{"compound": "Co1 Cu1 Ru2 Ti4", "space_group": "Amm2, No. 38", "method": "TM", "remark": "doubtful: it includes the strain energy of another functional's geometry", "ΔHf [eV/atom]": -0.46}
{"compound": "Ge6 Mo2 Si2 Ti1 W1", "space_group": "Imm2, No. 44", "method": "r2SCAN", "ΔHf [eV/atom]": -0.14}
{"compound": "C2 N1 Y6", "space_group": "C2/m, No. 12", "method": "vdW-DF3-opt2", "remark": "doubtful: it includes the strain energy of another functional's geometry", "ΔHf [eV/atom]": -0.68}
{"compound": "Co1 Pt3", "space_group": "I4/mmm, No. 139", "method": "HSE06", "remark": "doubtful: it includes the strain energy of another functional's geometry", "ΔHf [eV/atom]": -0.28}
{"compound": "Zn2SiO4", "space_group": "I-42d", "expt.": "Zn2SiO4 (R-3): formation enthalpy = -1644 kJ/mol", "method": "SevenNet-0 (machine-learned potential)", "ΔHf [eV/atom]": -2.06}
{"compound": "Au1 C2 K1 N2", "space_group": "R3̄m, No. 166", "method": "PET-OMAD-S (machine-learned potential)", "ΔHf [eV/atom]": -0.03}
{"compound": "Cu4 Ni2 Pt1", "space_group": "P1̄, No. 2", "method": "SCAN+rVV10", "remark": "doubtful: it includes the strain energy of another functional's geometry", "ΔHf [eV/atom]": -0.05}
{"compound": "C₁₀H₈BrAs₃O₂", "space_group": "P2₁/m, No. 11", "method": "rVV10", "ΔHf [eV/atom]": 0.03}
{"compound": "Mn2Au4Cu3", "space_group": "C2/m", "method": "LDA", "remark": "doubtful: it includes the strain energy of another functional's geometry", "ΔHf [eV/atom]": 0.11}
{"compound": "Rb2Ag6SnGe", "space_group": "R3m", "method": "r2SCAN", "ΔHf [eV/atom]": -0.01}
{"compound": "GaSbO4", "space_group": "C2/m", "method": "r2SCAN", "ΔHf [eV/atom]": -1.72}
{"compound": "Bi2 Se5 Tl2", "space_group": "P3̄m1, No. 164", "method": "r2SCAN+rVV10", "ΔHf [eV/atom]": -0.38}
{"compound": "PbInAlF6", "space_group": "P312", "method": "MS2", "remark": "doubtful: it includes the strain energy of another functional's geometry", "ΔHf [eV/atom]": -2.65}
{"compound": "Co6 In2 Sb1 Sn1", "space_group": "P6̄m2, No. 187", "method": "BLYP", "remark": "doubtful: it includes the strain energy of another functional's geometry", "ΔHf [eV/atom]": 0.38}
{"compound": "Au2CuPd7Sn2", "space_group": "Cm", "method": "r2SCAN", "ΔHf [eV/atom]": -0.32}
{"compound": "Co4 Ta5 W1", "space_group": "P4/mmm, No. 123", "method": "PBEsol", "ΔHf [eV/atom]": -0.09}
{"compound": "Ga1 Ni1 Pd1 Sc1", "space_group": "P6₃mc, No. 186", "method": "PBEsol", "ΔHf [eV/atom]": -0.71}
{"compound": "Ni2 Pd3 Ru1 Si3", "space_group": "Amm2, No. 38", "method": "BEEF-vdW", "ΔHf [eV/atom]": -0.53}
{"compound": "ZnPb4S4Se", "space_group": "R3m", "method": "PET-OMAD-S (machine-learned potential)", "ΔHf [eV/atom]": -0.51}
{"compound": "Pr1 Rh1 Si1", "space_group": "P4/nmm, No. 129", "method": "r2SCAN", "remark": "doubtful: the cell isn't fully relaxed", "ΔHf [eV/atom]": -1.10}
{"compound": "As3 In5 S3", "space_group": "Pmm2, No. 25", "method": "LAK", "remark": "doubtful: it includes the strain energy of another functional's geometry", "ΔHf [eV/atom]": -0.61}
{"compound": "Hf2WCo3AlGe2", "space_group": "Pm", "method": "PBEsol", "ΔHf [eV/atom]": -0.41}
{"compound": "Li2Sc2SiS6", "space_group": "Cc", "method": "MACE-MPA-0+D3(BJ) (machine-learned potential)", "remark": "doubtful: it relaxed to a cell whose proportions differ from the given one's by over 8%", "ΔHf [eV/atom]": -1.49}
{"compound": "Mn1 Zn1", "space_group": "P4/mmm, No. 123", "method": "TPSS", "ΔHf [eV/atom]": 0.03}